Calculations on BiInO4 in P2/c, No. 13 (+1.5% biaxial strain in the (001) plane) with r2SCAN yield a longest distance from Bi to its first shell of neighbours of 2.198 Å and a strain normal to the (001) plane of -1.318 %.
Calculations on AgB2LiS4 in I-4, No. 82 with LAK (remark: doubtful) yield a hole mass (harmonic mean over directions) of 1.181 m_e.
With GAM, we obtain for InPt4Y in F-43m, No. 216 a volume of 18.9 Å³/atom.
With PBEsol, we obtain for Mn2CoNi in I-4m2 (remark: doubtful) a lattice constant a of 3.482 Å, a lattice constant c of 7.070 Å, a density of 8.814 g/cm³, a mean distance to the nearest neighbour of 2.462 Å and a mean distance from Mn to its 12 nearest neighbours of 2.475 Å.
Calculations on Cu2In in Cmcm (at 4 GPa) with WC yield a density of states within about 0.2 eV of the Fermi level of 0.271 states/eV per atom.
Calculations on Cu6S4Se4SnW in Imm2, No. 44 (+0.8% biaxial strain in the (010) plane) with PET-OMat-S (machine-learned potential) (remark: without LO-TO splitting) yield a highest zone-center phonon frequency of 406 cm-1.
Calculations on As2SSe2 in R-3m, No. 166 (-3% biaxial strain in the (0001) plane) with B1WC yield a theoretical smallest direct gap of 1.222 eV.
Calculations on CdLa3Zn in Cmcm, No. 63 with HSE06 yield a formation energy of -0.28 eV/atom.
Calculations on Cu2AlGaS4 in I-4 with LDA (remark: doubtful: it includes the strain energy of another functional's geometry) yield a formation energy of -0.80 eV/atom.
With HSE06, we obtain for MoSi2-type AlAu2 (+1% biaxial strain in the (001) plane, other dimensions held) a density of states within about 0.2 eV of the Fermi level of 0.213 states/eV per atom, a mean Fermi velocity of 12.97 10⁵ m/s, an energy relative to the unstrained cell of 3.007 meV/atom and a mean in-plane stress, positive in tension of 2.836 GPa.
With SevenNet-l3i5 (machine-learned potential), we obtain for CsF2H4Na5 in Cmmm, No. 65 a volume of 17.7 Å³/atom.
Calculations on TaNiSi4 in R-3m with PET-OMAD-S (machine-learned potential) yield a volume of 14.6 Å³/atom.
With HSE06, we obtain for MgO in R-3m, No. 166 a theoretical smallest direct gap of 5.838 eV. When MgO (rock-salt, Fm-3m) is measured, the band gap is 7.8 eV (approximate).
Calculations on Ga4SSe3Te2 in Cm, No. 8 with r2SCAN yield a density of 4.701 g/cm³, a mean distance to the nearest neighbour of 2.414 Å, a lattice constant a of 12.77 Å, a lattice constant b of 7.287 Å, a lattice constant c of 7.298 Å and a β of the conventional cell of 123.3 °.
Calculations on BaScSe2F in P4/mmm with r2SCAN yield a mean electron effective mass of 0.35 m_e.
With r2SCAN, we obtain for Hg3Y4Zn in P4/mmm, No. 123 (at 8 GPa) a density of states within about 0.2 eV of the Fermi level of 0.774 states/eV per atom.